Formula; Space group; System; Functional; Remark; Result
reaction CHNH2* → NH2* + CH* on Si/Ti-terminated C54-TiSi2(131) (axes a < b < c); -; -; optB88-vdW//rev-vdW-DF2; not checked against measurements; ΔE_r (each adsorbed species calculated separately) -0.81 eV
BN; F-43m; H on N's site, charge -2, H relaxed off the site, like an interstitial beside a vacancy; HSE06; from a small supercell, whose images affect the defect strongly; "on-site force constant of H along the softest direction 3.5 eV/Å²; intermediate principal on-site spring constant k_mid of hydrogen 6.5 eV/Å²; largest eigenvalue of the on-site force-constant matrix of H 31.9 eV/Å²"
Ru; P63/mmc; step along [0001] on the (10-10) surface, unreconstructed, terrace ending in a close pair of planes, one layer high, from the vicinal (4-1-30) surface with terraces 9.4 Å wide, second lowest-energy edge termination in PBEsol, whose least coordinated atom is Ru with 5 neighbours; r²SCAN+rVV10 on rescaled PBEsol geometries; "run without spin, though a magnetic state lies lower; such dipoles came out smaller than the few measured ones"; step dipole moment per repeat unit (positive when it reduces the work function) 0.416 D
bare monoclinic ZrO2(-111); -; C atom (bonded to 2 O and C, and to O of the surface) of intact adsorbed acetic acid, coverage 0.75 per nm²; HSE06 ΔSCF on r²SCAN+rVV10 geometries; "not checked against measurements; at best metastable, as a reacted form is lower"; C 1s binding energy minus that of C bonded to 2 O and C in gaseous AcOH -0.83 eV
AlI* + * → Al* + I* on Mo(321), with * a surface site; -; -; RPBE//rev-vdW-DF2; -; "energy barrier for the surface reaction from the adsorbed initial state 0.07 eV; saddle-point energy with respect to the gaseous reactant -3.33 eV"
two-atom system of uncharged Ti and Ag in free space; -; lowest of the calculated electronic states; scalar-relativistic r²SCAN; -; "ΔE from the lowest to the next-lowest electronic configuration found at R = 1.1 Å 0.31 eV; ΔE from the lowest to the next-lowest electronic configuration found at R = 1.2 Å 0.15 eV; ΔE from the lowest to the next-lowest electronic configuration found at R = 1.3 Å 0.06 eV; ΔE from the lowest to the next-lowest electronic configuration found at R = 1.4 Å 0.18 eV; ΔE from the lowest to the next-lowest electronic configuration found at R = 1.5 Å 0.23 eV; ΔE from the lowest to the next-lowest electronic configuration found at R = 1.6 Å 0.04 eV"
D513 Ni2Al3(11-20) with one adsorbed Cl atom per cell; -; surface area per cell: 135 Å²; LAK + Boltzmann transport; the same calculation in r2SCAN missed its lab check on pure metals; "surface diffuseness 1 − p (0 = fully specular) 0.319; resistivity increase due to surface scattering times film thickness, per surface, for thick films, averaged over the direction of current flow 10.07 μΩ cm nm; (ρ_film − ρ_0)·t/2 for a thick film with two identical surfaces, j ∥ [0001] 10.60 μΩ cm nm; (ρ_film − ρ_0)·t/2 for a thick film with two identical surfaces, j ∥ [1-100] 9.55 μΩ cm nm; σ_diff per defect 33.7 Å²; rise in ρd above the clean-surface value, normalised to one defect per nm² 10.65 μΩ cm nm"
Cl on O's site in amorphous In-Ga-Zn oxide (In:Ga:Zn = 1:2:1); -; at an O site originally bonded to Ga at 1.85 Å, Zn at 1.94 Å, In at 2.27 Å; HSE06; "a learned potential made the glass; not checked against measurements; one site in one model"; "reaction energy ΔE for V_O (charge 0) + ½Cl2 → filled site (charge +1) with E_F at the conduction band minimum (negative if favourable) -2.14 eV; reaction energy ΔE for V_O (charge +2) + ½Cl2 → filled site (charge +1) with E_F at the conduction band minimum (negative if favourable) -3.30 eV"
Al; Fm-3m, no. 225; free-standing (111) slab, 1.15 nm thick,, thickness: 5 atomic layers, top-side adsorbate: ordered N at 7.3 atoms/nm², temperature: 300 K, transport direction: [10-1]; PBEsol on rescaled r²SCAN geometries; not checked against measurements; "G_ball/W 11.3 G₀/nm; ballistic conductance per unit cross-sectional area 0.753 ×10¹⁵ S/m²; ballistic conductance per area normalized to the bulk value 0.517; bulk-normalized conductivity (CRTA, same τ as bulk) 0.286; fraction of the adsorbate-free film's ballistic conductance along the same lattice direction 0.549"
InGaZnO4; P2/m, no. 10; zinc-site vacancy paired with hafnium incorporated on the indium sublattice, Ga and Zn ordered in rows, charge 0, spin 1/2, on the In site with 6 O at a mean 2.19 Å, about C1 symmetry, nucleus: In with 6 O at 2.11 to 2.24 Å, 4.75 Å from the atom with the most spin; PBEsol on HSE06 geometries; "this charge is never the stable one; the isotropic part lacks core polarization"; "indium-115 isotropic HFC constant -27.6 MHz; ¹¹⁵In anisotropic HF coupling A_aniso (A∥ = A_iso + 2A_aniso) 1.08 MHz"
carbon dangling bond back-bonded to three silicon atoms near the interface of SiO2 on the polar basal faces of 4H-SiC (model #4); -; 0.8 Å into the 4H-SiC from interface 2, the C face, (000-1), of 4H-SiC against SiO2, total charge 0, reaction: C• + H2 → C-H + H; r²SCAN; "one path at one site in one model; the reactants have a lower arrangement; the products have a lower arrangement; only H's modes are counted; the same calculation in HSE06 missed its lab check"; "zero-point energy contribution to the forward reaction barrier for hydrogen (¹H) -0.129 eV; ZPE(TS) − ZPE(initial state), D isotope -0.091 eV; ΔE_ZPE,rev (H) -0.080 eV; ZPE correction to the reverse activation energy (D) -0.056 eV; zero-point energy correction to the reaction energy, with hydrogen -0.049 eV; reaction ZPE change, products minus reactants, with D -0.035 eV"
Pb2ZrTiO6; R3m, no. 160; interstitial fluorine; HSE06; "a lower state may be missing; the guest may have taken a host atom's site; a further charge may be stable; this method missed its lab check"; most positive stable charge state 1 e
two-atom system of uncharged K and Pt in free space; -; lowest of the calculated electronic states; scalar-relativistic r²SCAN; -; "ΔE from the lowest to the next-lowest electronic configuration found at R = 0.3 Å 0.62 eV; ΔE from the lowest to the next-lowest electronic configuration found at R = 0.35 Å 0.30 eV; ΔE from the lowest to the next-lowest electronic configuration found at R = 0.4 Å 0.33 eV; ΔE from the lowest to the next-lowest electronic configuration found at R = 0.45 Å 0.96 eV; ΔE from the lowest to the next-lowest electronic configuration found at R = 0.5 Å 0.53 eV; ΔE from the lowest to the next-lowest electronic configuration found at R = 0.6 Å 0.28 eV"
OsAl; Pm-3m, no. 221; -; r²SCAN + spin-orbit coupling; not checked against measurements; "λ 0.456; transport EPC constant λ_tr 0.444; logarithmic mean phonon energy, ω_log 15.4 meV"
gaseous CH2ClCH2Cl; -; name: 1,2-dichloroethane; r²SCAN-D4//ωB97X-D3(BJ); not checked against measurements; "adiabatic EA (anion relaxes to weakly associated fragments) 0.81 eV; anion vertical detachment energy (anion consists of loosely bound fragments) 3.31 eV"
B4 ZnO; -; silver incorporated on the zinc sublattice, 0 charge state, S = 1/2, near-C3v symmetry; HSE06; -; "N↑ − N↓ summed over all Ag atoms 0.45 electrons; N↑ − N↓ summed over all O atoms 0.54 electrons; N↑ − N↓ summed over all Zn atoms 0.01 electrons"